When Sr$_{2}$SeH$_{2}$ [I4/mmm] is calculated with DFT (PBEsol), the volume is 19.5 Å³/atom.
When MoNb$_{2}$TaP$_{4}$ [P3m1] is calculated with PET-OMAD-S (machine-learned potential), the volume is 15.1 Å³/atom.